GGA-PBE run on ordered Sn0.75Si0.25O2 in R-3, no. 148 finished: calculated widest band gap in the vicinity of the Fermi level = 1.378 eV, calculated ε(lowest unoccupied) − ε(highest occupied) = 1.378 eV